{"formula": "Si(100)-(2×1), with one H on each dimer atom", "case": "reaction Si-H* + AlCl3 → Si-Cl* + AlHCl2 (ligand's swap with surface hydrogen), 1.18 nm² cell", "xc": "HSE06-D3(BJ)//r2SCAN+rVV10", "remark": "its k-points omit Γ, so the gap may be too wide", "calculated pre-reaction bandgap of the thin slab with surface states included [eV]": 2.12, "vacuum-aligned highest occupied eigenvalue of the initial slab [eV]": -5.50, "position of the initial slab's lowest empty electronic state relative to E_vac [eV]": -3.38, "calculated thin-slab band gap including surface states at the transition state [eV]": 2.04, "calculated E_LUMO − E_HOMO of the thin slab after the step (surface states counted, any volatile product removed) [eV]": 2.10, "highest occupied orbital energy E_HOMO of the reacted slab (vacuum level at zero, any gaseous product desorbed) [eV]": -5.72}